{"compound": "Mo4 Ti1", "space_group": "R-3m, rhombohedral", "method": "rMS-RPBEl", "N(E) within ~0.4 eV of E_F [states/eV per atom]": 0.584}
{"compound": "RbLiTe", "space_group": "P4/nmm", "method": "HSE06", "cell length a [angstrom]": 4.946, "unit-cell parameter c [angstrom]": 7.956}